rutile GeO2 [P42/mnm], Si on Ge's site next to a vacancy of Ge, charge -3, spin 1/2, about C1 symmetry, nucleus: Ge with 6 O at 1.74 to 1.95 Å, 1.93 Å from the atom with the most spin
functional: PBEsol on HSE06 geometries
quadrupole coupling eQVzz/h of ⁷³Ge: 35.4 MHz
net spin on the atom (in its Voronoi cell): -0.005 electrons